We ran r²SCAN on a neutral missing gold atom (site 4 of 4) in trigonal In3Au4Sb3 in P3m1, no. 156 (30 atoms/cell) and found that its electronic DOS in a window of about ±0.4 eV centered on the Fermi energy is 0.354 states/eV per atom.
When tetragonal PbSnLa2O2 in P4mm, no. 99 is calculated with PBEsol (remark: doubtful), the electronic DOS in a window of about ±0.4 eV centered on the Fermi energy is 0.268 states/eV per atom.